monoclinic Hf2MoSi2Ti [P21/m, #11] was studied in HSE12s, where its density of states within about 0.4 eV of the Fermi level equals 0.508 states/eV per atom.

Within DFT (PBEsol), a neutral Nb-on-Al antisite in Nb8Al [Fmmm] (36-atom cell) is found to have a density of states within about 0.4 eV of the Fermi level of 1.110 states/eV per atom.

Within hybrid DFT (HSE06), neutral interstitial Bi in rhombohedral BiPSc2 [R3m, #160] (28-atom cell) is found to have a density of states within about 0.4 eV of the Fermi level of 0.384 states/eV per atom.

Within SCAN+rVV10, a Cd atom occupying an Au lattice site in tetragonal AuInPd2 [P4/mmm, #123] (1 in 8) is found to have a density of states within about 0.4 eV of the Fermi level of 0.222 states/eV per atom.

Within HSE12s, a neutral Bi vacancy (site 1 of 2) in Sc4AsBi3 [Cmmm] (32-atom cell) is found to have a density of states within about 0.4 eV of the Fermi level of 0.324 states/eV per atom.

Within PBEsol+D3(BJ), Cu2GeS3 [Imm2] is found to have a density of states within about 0.4 eV of the Fermi level of 0.138 states/eV per atom.

A neutral Pt-on-Ga antisite (5-fold site) in La2Pt4ZnGa3 [P-4m2] (30-atom cell) was studied in HISS, where its density of states within about 0.4 eV of the Fermi level equals 0.474 states/eV per atom.

monoclinic HfIn5Zn2Zr3 [Pm, #6] was studied in DFT (r2SCAN), where its density of states within about 0.4 eV of the Fermi level equals 0.389 states/eV per atom, its shear modulus (Hill average) equals 58.16 GPa, its Young's modulus (Hill average) equals 145.8 GPa, its energy of mixing from Zr4Zn2In5 and Hf4Zn2In5 in the P2/m structure equals -2.297 meV/atom, its Poisson's ratio (Hill average) equals 0.254 and its longitudinal speed of sound in a polycrystal equals 4.573 km/s.

Within DFT (LDA), a neutral Ge monovacancy in rhombohedral Ge3La8Se5 [R-3m, #166] (32-atom cell) is found to have a density of states within about 0.4 eV of the Fermi level of 0.427 states/eV per atom.

Within OFR2, Hf substituting for Ca in CaLaIr [Pnma] (1 in 8) is found to have a density of states within about 0.4 eV of the Fermi level of 0.683 states/eV per atom.

Within r2SCAN+SOC, a Sb atom occupying a P lattice site (8-fold site) in orthorhombic MgP3Rh4Y2 [C222, #21] (1 in 9) is found to have a density of states within about 0.4 eV of the Fermi level of 0.431 states/eV per atom.

Within r2SCAN+D3(BJ), a P atom occupying a Se lattice site (site 3 of 4) in orthorhombic Mo3Se8Ta [Pmm2, #25] (1 in 16) (remark: doubtful: the cells may differ in a second way, such as a distortion that only some of them made, so their differences needn't come from the stated change) is found to have a density of states within about 0.4 eV of the Fermi level of 0.373 states/eV per atom.